We ran hybrid DFT (HSE06) on the Vac_{Si}–Li_{i} complex in alpha-quartz SiO2 in #154 (charge -2, spin 1/2, about C1 symmetry, nucleus: Li with 4 O at 1.79 to 1.89 Å, part of the defect, 1.89 Å from the atom with the most spin) (remark: HSE06, which gave the structure, may spread the hole too far) and found that its smallest-magnitude principal value of the ⁷Li hyperfine tensor is -0.04 MHz, its ⁷Li A-tensor eigenvalue with the second-largest absolute value is -5.14 MHz and its ⁷Li principal hyperfine coupling constant of largest magnitude is -8.93 MHz. When the Li_{Zn}–N_{O} complex in monoclinic InGaZnO4 in #10 (Ga and Zn ordered in rows, charge +3, spin 1/2, on the O site with 2 Ga and 2 Zn at a mean 1.99 Å, about C1 symmetry, nucleus: Li with 2 O at 1.74 to 1.80 Å, 1 N at 1.86 Å and 1 Ga at 2.59 Å, part of the defect, 1.86 Å from the atom with the most spin) is calculated with hybrid DFT (HSE06), the smallest-magnitude principal value of the ⁷Li hyperfine tensor is 18.4 MHz, the ⁷Li A-tensor eigenvalue with the second-largest absolute value is 18.7 MHz and the ⁷Li principal hyperfine coupling constant of largest magnitude is 32.5 MHz.